TiTe5 [Cmcm] was studied in r2SCAN+D4, where its volume equals 32.3 Å3/atom.